Computed values

| formula | space group | case | theory | remark | result |
|---|---|---|---|---|---|
| Cr6 Sc1 Te8 | P-3m1, No. 164 | interstitial H atom (H_i) | r2SCAN+rVV10 | - | binding energy of one added H atom -1.04 eV; volume that one added H atom takes up -0.5 Å³; change of the cell's net moment with one H atom added -1 μB |
| ZnAl2SnN4 | I-4 | interstitial H | r2SCAN | may include the filling of a band | binding energy of one added H atom -1.92 eV |
| α-molybdenum disilicide | I4/mmm, No. 139 | interstitial H atom (H_i) | r2SCAN | - | binding energy of one added H atom -1.34 eV; volume that one added H atom takes up 3.4 Å³; change of the cell's net moment with one H atom added 0.00 μB |
| TbNiB | P4/nmm | interstitial H | r2SCAN | in a cell of 12 atoms | binding energy of one added H atom 0.89 eV; volume that one added H atom takes up -2.5 Å³ |
| Pt3 Ta1 | Pmmn, No. 59 | interstitial H atom (H_i) | r2SCAN | - | binding energy of one added H atom -0.68 eV; volume that one added H atom takes up 3.0 Å³; change of the cell's net moment with one H atom added 0.00 μB |
| Ge1 Ni6 P2 | P-62m, No. 189 | interstitial H atom (H_i) | r2SCAN | - | binding energy of one added H atom -0.87 eV; volume that one added H atom takes up 10.0 Å³; change of the cell's net moment with one H atom added 0.00 μB |
| Cu23 Sc6 | Fm-3m, No. 225 | interstitial H atom (H_i) | r2SCAN | - | binding energy of one added H atom 0.73 eV; volume that one added H atom takes up -1.7 Å³; change of the cell's net moment with one H atom added 0.00 μB |
| Be1 Co1 Ni1 Si1 | P4mm, No. 99 | interstitial H atom (H_i) | r2SCAN | - | binding energy of one added H atom -0.62 eV; volume that one added H atom takes up 3.1 Å³; change of the cell's net moment with one H atom added 0.69 μB |
| Ti16B31C | P-6m2 | interstitial H | r2SCAN | - | binding energy of one added H atom -1.63 eV; volume that one added H atom takes up 2.0 Å³; change of the cell's net moment with one H atom added 0.00 μB |
| orthorhombic iron disilicide | - | interstitial H atom (H_i) | r2SCAN | may include the filling of a band | binding energy of one added H atom -0.80 eV |
| Ca1 Nd4 Sb4 Te1 | I4/mmm, No. 139 | interstitial H atom (H_i) | r2SCAN | in a cell of 20 atoms | binding energy of one added H atom -0.92 eV; volume that one added H atom takes up 1.0 Å³ |
| Lu1 Ni1 Si2 | Cmcm, No. 63 | interstitial H atom (H_i) | r2SCAN | - | binding energy of one added H atom -0.37 eV; volume that one added H atom takes up 0.4 Å³; change of the cell's net moment with one H atom added 0.00 μB |
| Bi1 Lu1 Na2 Te4 | P2/c, No. 13 | interstitial H atom (H_i) | r2SCAN+rVV10 | - | binding energy of one added H atom -1.66 eV; volume that one added H atom takes up 13.7 Å³; change of the cell's net moment with one H atom added 1 μB |
| HfTi2N3 | P63/mmc | interstitial H | r2SCAN | - | binding energy of one added H atom -0.57 eV; volume that one added H atom takes up 2.9 Å³; change of the cell's net moment with one H atom added 0.00 μB |
| YAP (yttrium orthoaluminate) | - | interstitial H atom (H_i) | r2SCAN | - | binding energy of one added H atom -3.53 eV; volume that one added H atom takes up 3.8 Å³; change of the cell's net moment with one H atom added 1 μB |
| Nb12Sb7Te21 | R3m | interstitial H | r2SCAN | - | binding energy of one added H atom -1.01 eV; volume that one added H atom takes up 4.7 Å³; change of the cell's net moment with one H atom added 0.00 μB |
| Ba1 Ge3 Ni5 | Cmcm, No. 63 | interstitial H atom (H_i) | r2SCAN | in a cell of 36 atoms | binding energy of one added H atom 0.22 eV; volume that one added H atom takes up 2.6 Å³ |
| VTcSi4 | P21/m | interstitial H | r2SCAN | - | binding energy of one added H atom -0.74 eV; volume that one added H atom takes up 2.3 Å³; change of the cell's net moment with one H atom added 0.00 μB |
| C4 Cr1 Ta3 | Pm-3m, No. 221 | interstitial H atom (H_i) | r2SCAN | in a cell of 16 atoms | binding energy of one added H atom -1.74 eV; volume that one added H atom takes up 3.0 Å³ |
| B4 Cr1 Ni4 W3 | Pmn21, No. 31 | interstitial H atom (H_i) | r2SCAN | - | binding energy of one added H atom -0.93 eV; volume that one added H atom takes up 2.6 Å³; change of the cell's net moment with one H atom added 0.15 μB |
| Pt1 Tm2 | Pnma, No. 62 | interstitial H atom (H_i) | r2SCAN | 4f moments left out | binding energy of one added H atom 0.51 eV; volume that one added H atom takes up 0.9 Å³; change of the cell's net moment with one H atom added 0.00 μB |
| As6 Ir7 Mg4 | Im-3m, No. 229 | interstitial H atom (H_i) | r2SCAN | - | binding energy of one added H atom -0.66 eV; volume that one added H atom takes up 3.9 Å³; change of the cell's net moment with one H atom added 0.00 μB |
| Ni3Sn | P63/mmc | interstitial H | r2SCAN | - | binding energy of one added H atom 0.22 eV; volume that one added H atom takes up 1.9 Å³; change of the cell's net moment with one H atom added 0.00 μB |
| CaSn2Bi2 | R-3m | interstitial H | r2SCAN | in a cell of 15 atoms | binding energy of one added H atom -0.72 eV; volume that one added H atom takes up 7.0 Å³ |